First-principles data

1. amorphous SiO2 surface with an OH density of 4.1 nm⁻², reaction O-H* + Mo(PhEt)2 → O-Mo(PhEt)(PhEt·H)* (Mo(PhEt)2 = bis(ethylbenzene)molybdenum) at a full inhibitor layer of acetic acid (bound by AcOH + OH* → C2H3O2* + H2O; 3.4 per nm²), less one molecule per cell,, cell footprint 1.45 nm², gas pressure set to 10 Pa: transition-state theory on HSE06-D3(BJ)//r²SCAN+rVV10 (remark: not checked against measurements; a structure isn't fully relaxed; an unconfirmed saddle; one patch of a glass that a learned potential made; the product can fall back, so it assumes a further step that takes 1 s; the slab has a lower form; with estimated vibrations) log10 of net reaction events per site per second at 150 °C, disregarding competing reactions -27.4, log10 of net reaction events per site per second at 250 °C, disregarding competing reactions -25.1, log10 of net reaction events per site per second at 350 °C, disregarding competing reactions -23.6
2. interstitial H near the a-HfO2/a-In3GaZn2O8 interface, distance to interface 2 = 7.0 Å, in a-In3GaZn2O8, CN(O) = 1 at q = +1, CN(In) = 2 at q = -1, E_F - E_VBM(a-In3GaZn2O8) = 0, μ referenced to H2 molecules: r²SCAN (remark: one site in one model; its depth differs with its charge; not checked against measurements) ΔH_f (q = -1) 2.42 eV
3. bare Mo(110) surface, butanethiol adsorbed, slab cell with a surface area of 1.12 nm²: transition-state theory on optB88-vdW//r²SCAN+rVV10 (remark: not checked against measurements) activation energy of non-dissociative desorption at 250 °C (Arrhenius) 1.77 eV, log10 of the molecular desorption rate constant in s⁻¹ at 150 °C -2.9, log10 of the molecular desorption rate constant in s⁻¹ at 250 °C 1.1, log10 of the molecular desorption rate constant in s⁻¹ at 350 °C 3.8, log10 of the molecular desorption rate constant in s⁻¹ at 450 °C 5.8
4. gas-phase ion-pair formation e⁻ + Al(iBu)2 → Al(iBu)⁺ + iBu⁻ + e⁻: CCSD(T)//ωB97X-D3(BJ) (remark: not checked against measurements) reaction threshold energy from thermochemistry at 0 K 8.97 eV
5. reaction Rh(acac)(cod)* → Rh(cyclo[CH2CH2CHCHCH2CHCHCH])(acac)* + H* on Rh(111) precovered with 5.1 H per nm², 1.57 nm² cell, acac: acetylacetonate, cod: 1,5-cyclooctadiene: harmonic transition-state theory on rev-vdW-DF2 (remark: this method missed its lab check on clean surfaces' barriers; any barrier to entering the layer is left out; may be too fast, as any rise to the separated fragments isn't counted) decadic logarithm of the reactive sticking coefficient at 300 °C in the absence of blocking by the layer 0.0
6. gaseous SbH(NHMe)2, name: hydridobis(methylamido)antimony: binary-encounter-Bethe (BEB) theory on Hartree-Fock orbitals with an ωB97M-V threshold (remark: not checked against measurements) total electron-impact ionization cross section at 10 eV 0.800 Å², total electron-impact ionization cross section at 12 eV 1.83 Å², total electron-impact ionization cross section at 15 eV 3.55 Å², total electron-impact ionization cross section at 20 eV 6.92 Å², total electron-impact ionization cross section at 30 eV 11.7 Å², total electron-impact ionization cross section at 50 eV 15.3 Å²
7. gaseous di-sec-butylamine (HNsBu2), C atom (bonded to 3 H and C; the 3rd highest in binding energy of 3 such; one of 2 alike), one molecule in free space: r²SCAN on r²SCAN+rVV10 geometries Q_Bader of C (ground state) 0.06 e, final-state Bader charge of C, including the core-hole charge -1.08 e, initial-state C 1s CLS range over like atoms (max − min) 0.15 eV
8. strained Si(001)-2x1:H (+1.5% in-plane, negative for compression), reaction H* + H* → H2(g) (recombinative desorption) at neighbouring atoms of two dimers in one row (Si-H and Si-H), lateral cell area of 2.44 nm²: rev-vdW-DF2//r²SCAN+rVV10 (remark: not checked against measurements) overall reaction energy, products separated 2.22 eV, reaction energy with products still adsorbed 2.16 eV, E_des of the gaseous product 0.07 eV
9. amorphous In-Ga-Zn-O (In:Ga:Zn = 3:1:1), O atom (bonded to 3 In and 1 Zn; 2.66 Å from the defect) at an O vacancy holding one H (charge -1; as H on metal; the missing O was bonded to 2 In and 2 Zn; nearest metals Ga at 1.6 Å, In at 1.6 Å, Zn at 2.1 Å, Ga at 3.2 Å and Zn at 3.4 Å): r²SCAN (remark: not checked against measurements; a learned potential made the glass; it may ionize in a larger cell; metals trap two of the electrons, and in HSE06 such forms are almost never as stable as charge +1; without the cell's charged background, about 0.2 eV higher per unit of positive charge; with the core hole its sign may differ) O 1s binding energy shift in the initial-state approximation, relative to the O mean in the pristine film -0.30 eV, initial-state contribution to the O 1s binding energy shift, referenced to the same atom with no defect present -0.04 eV
10. amorphous InGaZnO4 of low density (5.24 g/cm³), H atom (neighbours Ga at 1.58 Å (which has 3 O); nearest O at 2.61 and 2.85 Å) at an O vacancy holding one H (charge +1; as H on metal; the missing O was bonded to 2 Ga and 1 Zn; nearest metals Ga at 1.8 Å, Ga at 2.1 Å, Zn at 2.7 Å, In at 3.6 Å and In at 3.9 Å): HSE06 on r²SCAN geometries (remark: such values missed their lab check, which had only other elements; a learned potential made the glass) quadrupolar coupling C_Q(²H) 0.084 MHz, asymmetry parameter of the nuclear quadrupole interaction 0.06
11. NbCl* + H* → Nb* + HCl* step on the Si-terminated (10-12) facet of NbSi2: optB88-vdW//rev-vdW-DF2 (remark: this method puts whole depositions too far uphill; the surface itself rearranges) reaction energy with each species adsorbed separately 2.44 eV
12. amorphous TiO2 with 4.1 OH per nm², MoO2Cl2 adsorbed on a full inhibitor layer of bis(dimethylamino)dimethylsilane (bound by SiMe2(NMe2)2 + H* → SiC4H12N* + C2H7N; 2.0 per nm²), less one molecule per cell,, 1.46 nm² cell, gas at 10 Pa: transition-state theory on optB88-vdW//r²SCAN+rVV10 (remark: not checked against measurements; one patch of a glass that a learned potential made; with estimated vibrations) log10 of the equilibrium fractional coverage of the molecular (non-dissociated) precursor state at 400 °C, ignoring its reactions -5.5
13. first intermediate in the aqueous cleavage of the Si-O bond of Si(OH)3-OTi(OH)3 (a cluster model of a silicate of Ti) by H3PO4, 3 further explicit waters, etchant at 1 mol/L, associative path; at this point: adduct: ωB97M-V/SMD//B3LYP-D4 Wiberg bond index (WBI) for the Si-O bond to the departing group 0.67, partial charge on the central Si from IAO population analysis 1.87 e, net atomic charge of the leaving O from IAO population analysis -0.84 e
14. amorphous In-Ga-Zn oxide (In:Ga:Zn = 4:1:1), In atom (bonded to 5 O; to 4 O without the defect; 3.70 Å from the defect) at an O vacancy holding two H (charge 0; as two H on metals; the missing O was bonded to 4 In; nearest metals In at 2.2 Å, In at 2.2 Å, In at 2.2 Å, In at 2.3 Å and In at 3.7 Å): r²SCAN (remark: not checked against measurements; a learned potential made the glass; includes a lasting rearrangement of the glass; with the core hole its sign may differ) In 1s binding energy shift in the initial-state approximation, relative to the In mean in the pristine film 0.10 eV, initial-state contribution to the In 1s binding energy shift, referenced to the same atom with no defect present -0.59 eV
15. gas-phase dissociation SiI(OMe)2 → SiI(OMe) + OCH3: CCSD(T)//ωB97X-D3(BJ) (remark: not checked against measurements) bond dissociation energy at 0 K 2.96 eV
16. the gas-phase dissociation ZnEt(OSiMe3)⁻ → Zn(OSiMe3) + C2H5⁻: ωB97M-V//ωB97X-D3(BJ) (remark: not checked against measurements; the ion is at best metastable) dissociation energy at 0 K 3.24 eV
17. amorphous indium-gallium oxide (1:2 In:Ga), O atom (bonded to 1 In and 3 Ga; 3.70 Å from the defect) at an O vacancy holding one H (charge +1; as H on metal; the missing O was bonded to 1 In and 2 Ga; nearest metals Ga at 1.9 Å, Ga at 2.0 Å, In at 2.3 Å, In at 3.3 Å and Ga at 3.5 Å): LAK on r²SCAN geometries (remark: such values missed their lab check; a learned potential made the glass) C_Q (e²qQ/h) of ¹⁷O 4.19 MHz
18. gaseous GeHCl2, name: dichlorogermyl radical: binary-encounter-Bethe (BEB) theory on Hartree-Fock orbitals with an ωB97M-V threshold (remark: not checked against measurements) total electron-impact ionization cross section at 70 eV 9.76 Å², total electron-impact ionization cross section at 100 eV 9.25 Å², total electron-impact ionization cross section at 200 eV 7.02 Å², total electron-impact ionization cross section at 500 eV 3.97 Å², total electron-impact ionization cross section at 1000 eV 2.36 Å²
19. wurtzite gallium nitride (P63mc, hexagonal), interstitial F atom next to Ga-site Mg, charge -2, atom: F with 1 Mg at 1.88 Å, 2 Ga at 1.99 Å and 6 N at 2.34 to 2.45 Å, part of the defect: r²SCAN QTAIM atomic charge of F in the ground state -0.86 e
20. amorphous In-Ga-Zn oxide (In:Ga:Zn = 1:2:1), O atom (of a hydroxyl; neighbours Ga at 1.87 Å (which has 4 O), In at 2.13 Å (5 O); H at 1.001 Å; 1.0 Å from the defect) at interstitial H (charge +1; as a hydroxyl; nearest metals In at 2.5 Å, Ga at 2.5 Å, In at 2.6 Å, Ga at 3.0 Å and Ga at 3.0 Å), 1 eV broadening, energy scale calibrated to ZnO's measured peak: LAK with a full core hole on r²SCAN geometries (remark: not checked against measurements; a learned potential made the glass; includes a lasting rearrangement of the glass) cross section at the 1st of 2 maxima in the O K-edge NEXAFS spectrum 0.79 Mb, peak absorption cross section at the oxygen K edge (2nd peak out of 2) 1.27 Mb
21. the gas-phase silylation Cu(Me-amd) + Si2H6 → Cu(SiH3) + SiH3N(C(CH3)(NCH3))(CH3), Me-amd: N,N'-dimethylacetamidinate: r²SCAN-D4//ωB97X-D3(BJ) (remark: not checked against measurements) ΔH_rxn at 298 K -62.4 kJ mol⁻¹
22. the gas-phase dissociation InBr2I → InBr2 + I: ωB97M-V//ωB97X-D3(BJ) (remark: not checked against measurements) bond dissociation energy at 0 K 2.53 eV
23. bare W(110) surface, reaction Mo(CO)6 → Mo(CO)5* + CO* at a full inhibitor layer of 1,2,4-triazole (bound by triazole → C2H3N3*; 2.7 per nm²), less one molecule per cell,, slab cell with a surface area of 1.48 nm²: r²SCAN+rVV10 (remark: not checked against measurements) reaction energy from the separated reactants to the adsorbed products -4.60 eV
24. gaseous TaO(OMe)3, name: trimethoxooxotantalum: ωB97M-V without VV10//ωB97X-D3(BJ) (remark: not checked against measurements) α_iso (static, electronic) 14.0 Å³